IGZO (InGaZnO₄) [P2/m, #10], zinc on the gallium site, no cation disorder, net spin moment per supercell 1 μB in charge state 0 and 0 μB in charge state -1 | HSE06 (remark: such values missed their lab check) | ΔE_rel at q = 0, initial geometry q = -1 0.63 eV | SHR in charge state 0, from the geometry of charge state -1 18 | effective vibrational energy ħΩ of the charge 0 state along the 0/-1 configuration coordinate 26 meV | ΔE_rel at q = -1, initial geometry q = 0 1.06 eV | SHR in charge state -1, from the geometry of charge state 0 29 | effective vibrational energy ħΩ of the charge -1 state along the 0/-1 configuration coordinate 32 meV
reaction CH₃C(O)O* + O* → CH₂C(O)O* + OH* on the Cu(111) surface | harmonic transition-state theory on rev-vdW-DF2 (remark: this method missed its lab check on barriers; no saddle was found on the path) | 200 °C forward rate constant per site at unit coverages, log10(k/s⁻¹) 2.2 | 300 °C forward rate constant per site at unit coverages, log10(k/s⁻¹) 4.2 | 400 °C forward rate constant per site at unit coverages, log10(k/s⁻¹) 5.6 | lg(k_rev/s⁻¹) at 300 °C, site-normalised, unit coverages 10.0
bare TiN(100) surface, bis(cyclopentadienyl)dihydridomolybdenum adsorbed on a full inhibitor layer of butanethiol (bound by BuSH → C4H9S* + ½ H2; 5.6 per nm²), less one molecule per cell,, in-plane cell area 1.78 nm² | r²SCAN+rVV10 (remark: not checked against measurements; the reference layer relaxed to a lower form) | non-dissociative adsorption energy (negative if bound) -0.50 eV
4H-SiC(0001), with one OH on each top Si atom, N atom (in C8H26N4Zr; bonded to H, 2 C and Zr; donating an H bond to O; one of 2 alike) of reacted Zr(NMe2)4 (turned into C8H26N4Zr (with H2 from the slab, on O)), coverage 1.02 per nm² | PBEsol ΔSCF on r²SCAN+rVV10 geometries (remark: not checked against measurements; an idealized termination; other products may be lower) | N 1s core-level shift relative to N bonded to 2 C and Zr in gas-phase Zr(NMe2)4 0.87 eV
single gas-phase pair of neutral F and Al atoms, for the lowest state found, signed by the polarity of the aluminum end | scalar-relativistic r²SCAN | dipole moment at a separation of 1.4 Å 0.10 D
CH₃C(CH)CC(CH)CH₃* → CH₃C(C)CC(CH)CH₃* + H* on Ru(101̄1) | harmonic transition-state theory on optB88-vdW//rev-vdW-DF2 (remark: the same calculation in rev-vdW-DF2 missed its lab check on barriers) | base-10 logarithm of the forward reaction rate constant in s⁻¹ at 200 °C 7.7 | base-10 logarithm of the forward reaction rate constant in s⁻¹ at 300 °C 8.8 | base-10 logarithm of the forward reaction rate constant in s⁻¹ at 400 °C 9.5 | lg(k_rev/s⁻¹) at 300 °C, site-normalised, unit coverages 5.5
isolated Al atom on unsupported graphene with a 21.8° tilt GB made up of five- and seven-membered rings | r²SCAN+rVV10 (remark: not checked against measurements) | barrier to cross the sheet from its landing position 5.22 eV
zinc-blende GaP [F-43m], O on P's site, net spin 1 μB at charge 0 and 0 μB at charge -1 | HSE06 (remark: such values missed their lab check) | ΔE_rel at q = 0, initial geometry q = -1 1.03 eV | ΔE_rel at q = -1, initial geometry q = 0 0.46 eV
an adlayer of chd on Ir(211), 1.09 nm² cell, chd: 1,3-cyclohexadiene | rev-vdW-DF2 (remark: not checked against measurements; a forced packing, past saturation) | average chemisorption or physisorption energy per adsorbate at 3.7 per nm², negative if bound -1.84 eV
polar Pca2₁ phase of HfO₂ with 12.5 cat.% Eu and compensating vacancies on 3.12% of O sites, zero stress, single Hf₂₈Eu₄O₆₂ SQS, single domain, axis 1 ∥ long axis, axis 3 ∥ P (fluorite reference) | PBEsol (remark: not checked against measurements) | d33 -1.3 pm/V | d31 2.6 pm/V | d32 -3.3 pm/V | d15 5.4 pm/V | d24 9.4 pm/V | d33,f (clamped film, along c) -1.72 pm/V
single gas-phase pair of neutral Cl and Ar atoms, lowest state found, E(AB) − E(A) − E(B) | scalar-relativistic MP2 (remark: not checked against measurements) | pair potential V(r) at r = 1.1 Å 55.75 eV | pair potential V(r) at r = 1.2 Å 36.90 eV | pair potential V(r) at r = 1.3 Å 25.28 eV | pair potential V(r) at r = 1.4 Å 18.13 eV | pair potential V(r) at r = 1.5 Å 13.21 eV | pair potential V(r) at r = 1.6 Å 9.387 eV
trisilylamine adsorbed on bare monoclinic HfO2(-111), associative (non-dissociative) adsorption at 0.76 nm⁻² | rev-vdW-DF2//r²SCAN+rVV10 (remark: not checked against measurements; at best metastable, as a reacted form is lower in r2SCAN+rVV10) | adsorption energy (negative if bound) -1.43 eV
aqueous oxidation of the Si-Si bond of SiF-Si across the dimer of a nine-atom cage cut from Si(100) and capped with H (a cluster model of silicon) by H2O2, microsolvated by 3 additional H2O, c(etchant) = 1 mol/L, oxidation in multiple steps | ωB97M-V/SMD//B3LYP-D4 (remark: this method missed its lab check) | ΔE_elec of the reactant complex vs. separated reactants -25.2 kJ/mol | electronic energy of TS1 (Si–O bond formation and H transfer) relative to the separated reactants 16.9 kJ/mol | ΔEel(separated reactants → intermediate adduct) 12.9 kJ/mol | electronic energy of the second transition state relative to the separated reactants (Si-O forms, Si-Si breaks, O-O breaks and 2 H transfers) 28.3 kJ/mol | product complex (PC) electronic energy relative to infinitely separated reactants -540.6 kJ/mol
IrIn₃ [P4₂/mnm, #136], r2SCAN-relaxed structure | LAK | (ρ₀λ)_a, constant mean free path 57.3 ×10⁻¹⁶ Ω m² | (ρ₀λ)_c, constant mean free path 44.3 ×10⁻¹⁶ Ω m² | product of bulk resistivity and electron mean free path ρ0λ (constant λ, conductivity averaged over directions) 52.2 ×10⁻¹⁶ Ω m²
single gas-phase pair of neutral Cd and In atoms, lowest-energy state found, separate α and β spatial orbitals | scalar-relativistic r²SCAN | net unpaired electron count at an internuclear distance of 1.5 Å 3 | net unpaired electron count at an internuclear distance of 1.6 Å 1 | net unpaired electron count at an internuclear distance of 1.8 Å 1 | net unpaired electron count at an internuclear distance of 2 Å 1 | net unpaired electron count at an internuclear distance of 2.2 Å 1 | net unpaired electron count at an internuclear distance of 2.4 Å 1
LaZn4 [Cmcm], r2SCAN structure, axes c < a < b | r²SCAN + Boltzmann transport with a constant mean free path (remark: this method missed its lab check; the bands' parts of the mean Hall coefficient nearly cancel, so unequal scattering could change even its sign) | apparent carrier density 1/(e·abs(⟨RH⟩)) at 295 K 5.06 ×10²² cm⁻³ | Hall mobility per nm of mean free path at 295 K 0.721 cm2/V·s